[PET-OMat, by classical dynamics] MnAl3 in P-6m2, temperature: 1000: mean linear thermal expansion coefficient from 300 to 1000 K by molecular dynamics with a universal interatomic potential = 18.3 ×10⁻⁶ K⁻¹